Sc5Mg2 (space group I4/mmm); DFT (r2SCAN); Im ε_inter at ħω = 0.5 eV 89; Im ε_inter at ħω = 0.75 eV 57; Im ε_inter at ħω = 1 eV 31; Im ε_inter at ħω = 1.25 eV 27; Im ε_inter at ħω = 1.5 eV 23; Im ε_inter at ħω = 2 eV 16
CaMgAuAl (space group Cmc21); DFT (r2SCAN); Im ε_inter at ħω = 0.5 eV 52; Im ε_inter at ħω = 0.75 eV 42; Im ε_inter at ħω = 1 eV 32; Im ε_inter at ħω = 1.25 eV 23; Im ε_inter at ħω = 1.5 eV 16; Im ε_inter at ħω = 2 eV 16
Ni2Pd4As3 (space group Amm2); DFT (r2SCAN); Im ε_inter at ħω = 0.5 eV 59; Im ε_inter at ħω = 0.75 eV 30; Im ε_inter at ħω = 1 eV 25; Im ε_inter at ħω = 1.25 eV 23; Im ε_inter at ħω = 1.5 eV 22; Im ε_inter at ħω = 2 eV 18
cubic Au1 Mg2 Zn1 (space group Fm-3m); DFT (r2SCAN); Im ε_inter at ħω = 0.5 eV 12; Im ε_inter at ħω = 0.75 eV 20; Im ε_inter at ħω = 1 eV 27; Im ε_inter at ħω = 1.25 eV 56; Im ε_inter at ħω = 1.5 eV 48; Im ε_inter at ħω = 2 eV 11
hexagonal Al3 Cu1 Pt2 Zr3 (space group P-62m); DFT (r2SCAN); Im ε_inter at ħω = 0.5 eV 45; Im ε_inter at ħω = 0.75 eV 50; Im ε_inter at ħω = 1 eV 45; Im ε_inter at ħω = 1.25 eV 35; Im ε_inter at ħω = 1.5 eV 35; Im ε_inter at ħω = 2 eV 26
orthorhombic Ir1 Pt2 Zn3 (space group Cmmm); DFT (r2SCAN); Im ε_inter at ħω = 0.5 eV 22; Im ε_inter at ħω = 0.75 eV 23; Im ε_inter at ħω = 1 eV 30; Im ε_inter at ħω = 1.25 eV 30; Im ε_inter at ħω = 1.5 eV 26; Im ε_inter at ħω = 2 eV 19
tetragonal Rh4 Ru1 Y5 (space group P4/mmm); DFT (r2SCAN); Im ε_inter at ħω = 3 eV 9.5; Im ε_inter at ħω = 5 eV 9.7
tetragonal C1 Ni1 Pd1 Y2 (space group P4/mmm); DFT (r2SCAN); Im ε_inter at ħω = 3 eV 8.7; Im ε_inter at ħω = 5 eV 7.2